Simulation summary

Task: estimate the r2SCAN result for the (11-20) surface of La2CoSi in R3m (6.1 Å film).
Answer: vacuum work function 2.80 eV

Task: estimate the HSE06 result for a neutral N antisite on the Cr site (N_Cr) in Cr2RhN in #187 (36-site supercell, all Δμ = 0 relative to the elemental phases) (remark: doubtful: it includes the strain energy of another functional's geometry).
Answer: E_form 2.27 eV

Task: estimate the r2SCAN result for CaAg2Ga in #62.
Answer: formation energy from the elements -0.33 eV per atom

Task: estimate the PBEsol result for a XA-type Mn2CoGa(110) slab (6.0 Å thick film) (remark: doubtful).
Answer: vacuum work function 4.76 eV